Calculated properties

Q: What does RPBE//rev-vdW-DF2 give for cyclo[C(CH3)(NCH3)N(CH3)SiH]* → SiHC(CH3)(NCH3)2* on Ni(111) (remark: not checked against measurements)?
A: The reaction energy (each species adsorbed separately) is 0.84 eV.

Q: What does r2SCAN with semicore states give for an In atom (bonded to 6 O at 2.06 to 2.46 Å) in amorphous In-Ga oxide (In:Ga = 2:1) (defect-free, quenched sample 7) (remark: such values missed their lab check, which had only other elements; a learned potential made the glass; the sign means little, as η is near 1)?
A: The quadrupole coupling C_Q of ¹¹⁵In is 228 MHz.

Q: What does HSE06 hybrid DFT give for N on O's site near the interface of amorphous SiO2 on amorphous InGaZnO4 (1.3 Å into the amorphous SiO2 from interface 1) (remark: one site in one model; shallow levels aren't counted)?
A: The stable charge with the Fermi level at the VBM of amorphous InGaZnO4 is 1 e and the stable charge with the Fermi level at the CBM of amorphous InGaZnO4 is -1 e.

Q: What does LAK on r2SCAN geometries give for an O atom (bonded to 3 In; 2.65 Å from the defect) at interstitial H (charge -1; as a hydroxyl; nearest metals In at 2.6 Å, In at 2.8 Å, In at 2.8 Å, In at 2.8 Å and In at 3.2 Å) in a-InZnO (In:Zn = 2:1) (remark: such values missed their lab check; a learned potential made the glass; it may ionize in a larger cell; metals trap two of the electrons, and in HSE06 such forms are almost never as stable as charge +1; includes a lasting rearrangement of the glass)?
A: The quadrupole coupling C_Q of ¹⁷O is 4.34 MHz.

Q: What does r2SCAN on r2SCAN+rVV10 geometries give for a surface Si atom (bonded to 3 N, and to Cl of the adsorbate; 0.2 Å below the adsorbate-free surface's top heavy atom; one of 2 alike) beside reacted Cl2 (split into 2 × Cl (on Si)) on pristine β-Si$_{3}$N$_{4}$(0001) (coverage 0.67 per nm²) (remark: the surface is metastable, as it has a lower form; other products may be lower)?
A: The range of the initial-state Si 2p3/2 shifts over the like atoms (highest less lowest) is 0.07 eV.

Task: estimate the RPBE//rev-vdW-DF2 result for the reaction CoCl2* → CoCl* + Cl* on Al/Co-terminated CoAl(110) precovered with 3.3 CH3CH(CH2)CH3 per nm² (0.91 nm² cell) (remark: the saddle has no imaginary mode on a rigid slab; the barrier may be too low, as DFT didn't follow the whole path).
Answer: activation barrier from the adsorbed reactant 0.09 eV, reverse activation barrier from the separately adsorbed products 1.31 eV and energy of the transition state relative to the gas-phase reactant -1.39 eV

Q: What does rev-vdW-DF2//r2SCAN+rVV10 give for the removal of one surface atom as Ru(g) on initially bare Ru(10-10), after adsorbing 6.5 S per nm² (0.92 nm² cell) (remark: not checked against measurements; an upper bound; r2SCAN+rVV10's magnetism here may be an artefact)?
A: The removal energy (at the easiest site found, with any ligands taken from the surface) is 8.15 eV.

Task: estimate the optB86b-vdW result for a bilayer of PtSSe (Se-Pt-S from the bottom) on PtSSe (S-Pt-Se from the bottom) in AbC AcB stacking (sites lettered from the bottom, anions in capitals) (remark: not checked against measurements).
Answer: electrostatic potential step (vacuum above minus below) 82.7 mV, interlayer shear mode of rigid layers 18.1 cm-1, interlayer breathing mode of rigid layers 26.8 cm-1 and mean electrostatic potential at the upper layer's atoms minus the lower's 73.1 mV

Task: estimate the r2SCAN ΔSCF result for an O atom (neighbours Ga at 1.83 Å (which has 4 O), Ga at 1.84 Å (5 O), Ga at 2.02 Å (5 O)) in a-InGaO (In:Ga = 1:5) (defect-free, quenched sample 4) (remark: not checked against measurements; a learned potential made the glass).
Answer: core-level O 1s binding-energy shift (relative to its element's mean in the defect-free film) -0.01 eV

Task: estimate the PBEsol ΔSCF on HSE06 geometries result for a Zn atom (bonded to 4 O at 1.95 to 2.06 Å; 2.6 Å from the defect's centre; 1.8 Å into the amorphous InGaZn4O7 from the interface) at an O vacancy (charge +2; 0.6 Å into the amorphous InGaZn4O7 from the interface) in a stack of amorphous InGaZn$_{4}$O$_{7}$ capped with amorphous HfO$_{2}$ (remark: atoms' shifts narrowly missed their lab check; one small model of the interface; includes a wider rearrangement of the stack).
Answer: core-level Zn 2p binding-energy shift (relative to the mean line inside the amorphous InGaZn4O7 without the defect) -0.10 eV, initial-state part of the Zn 2p shift (relative to the mean line inside the amorphous InGaZn4O7 without the defect) -0.04 eV and final-state (screening) part of the Zn 2p shift (relative to the mean line inside the amorphous InGaZn4O7 without the defect) -0.06 eV

Task: estimate the G0W0@ωB97X-D3(BJ)//ωB97X-D3(BJ) result for gaseous BaI (name: barium monoiodide) (remark: not checked against measurements).
Answer: binding energy of occupied level 1 (counted from the highest, with levels of like energy grouped) 5.1 eV, binding energy of occupied level 2 (counted from the highest, with levels of like energy grouped) 9.0 eV, binding energy of occupied level 3 (counted from the highest, with levels of like energy grouped) 9.4 eV and binding energy of occupied level 4 (counted from the highest, with levels of like energy grouped) 19.4 eV

Q: What does r2SCAN meta-GGA give for a self-supporting film (orientation (11$\bar{2}$0), thickness 1.13 nm) of molybdenum phosphide in P$\bar{6}$m2, #187 (7 atomic layers, with 5.6 H atoms/nm² adsorbed in an ordered layer on the top face, 300 K, current along [0001]) (remark: not checked against measurements; magnetic here, unlike the bulk, perhaps spuriously; functionals differ widely on its moments)?
A: The ballistic conductance per width is 6.13 G₀/nm, the ballistic conductance per cross-sectional area is 0.419 ×10¹⁵ S/m², the ratio to the bulk's ballistic conductance per area is 0.571, the ratio to the bulk's conductivity (at the same constant relaxation time) is 0.328, the share of the ballistic conductance in the majority spin channel is 56 % and the ratio to the clean film's ballistic conductance (along the same crystal direction) is 0.907.